{"formula": "BaCa2MgCd5AsP5", "sg": "No. 8", "xc": "HSE06 hybrid DFT", "computed bandgap [eV]": 1.56}
{"formula": "MgBe2O3", "sg": "Cmc21", "xc": "r2SCAN meta-GGA", "computed bandgap [eV]": 6.22}
{"formula": "AgCuZnSiTe4", "sg": "No. 7", "xc": "r²SCANh", "computed bandgap [eV]": 1.76}
{"formula": "AgMg2ScSe4", "sg": "No. 65", "xc": "HSE06 hybrid DFT", "computed bandgap [eV]": 1.92}